Simulation summary

Calculations on Al(N(CH3)2)2Cp adsorbed on Al-terminated γ-TiAl(110) with optB88-vdW//rev-vdW-DF2 (remark: the same calculation in rev-vdW-DF2 missed its lab check) yield a formation energy referenced to the free CpAl(N(CH3)2)2 molecule of -2.67 eV and a formation energy referenced to solid Al and gas-phase CH4, NH3 and H2 of 6.24 eV.